Computed values

DFT-PBEsol predicts that LaSc3Zn4 [P4/mmm] has a density of states within about 0.4 eV of the Fermi energy of 0.927 states/eV per atom.
DFT-r2SCAN gives Mg2Hf2SbAs [Cmcm] an average nearest-neighbor distance around As (CN = 9) of 2.935 Å.
r²SCAN+rVV10 predicts that O substituting for F (site 6 of 6) in a sheet of CuV2F12 (8.33% O) (remark: doubtful) has an EA of 7.74 eV.
DFT-r2SCAN gives Zn substituting for Ga (site 1 of 5) in Ga5AlN5As [P3m1] (1 in 20) a lattice constant a of 3.281 Å, a c lattice constant of 16.48 Å, an average distance from the impurity site to the 4 nearest atoms of 2.046 Å and a relative variation of the volume per atom of -0.208 %.
MACE-MPA-0 (machine-learned potential) gives tetragonal BaBiCu [I41md] a softest optical mode frequency at q = 0 (negative if unstable) of 44.23 cm^-1.
MVS gives orthorhombic Rh2Ta (010) [Cmmm] (6.0 Å thin film) a work function of 4.76 eV.
PET-OMat-S (machine-learned potential) predicts that orthorhombic ordered Zr0.75Ti0.25FeH [Fmm2] has a shear modulus (VRH average) of 51.50 GPa, an E_VRH of 136.8 GPa, a highest Gamma-point phonon wavenumber of the calculated cell of 1152 cm^-1, a mixing enthalpy with respect to Pmma TiFeH and Pmma ZrFeH of 17.31 meV/atom, a polycrystalline Poisson's ratio ν (Hill average) of 0.328 and an aggregate compressional wave velocity VP of 5.377 km/s.
DFT-HSE06 gives monoclinic Cd6S2SeTe3 [Cm] a theoretical energy gap of 1.25 eV.
r²SCAN+D3(BJ) predicts that a sheet of monoclinic I2SSb2Se [Pm] (1 ML) has a formation energy of -0.41 eV atom⁻¹.
DFT-HSE06 gives orthorhombic AlN2Y (010) [Pna21] (7.0 Å thin film) a theoretical minimum direct band gap of 2.969 eV.
DFT-HSE06 predicts that a (001) film of TlCO2H (about 9 Å thick) has a theoretical minimum direct band gap of 4.087 eV.
DFT (LDA) gives orthorhombic ordered Nb2WSi1.5Ge0.5 [Amm2] a theoretical energy gap of 0.00 eV.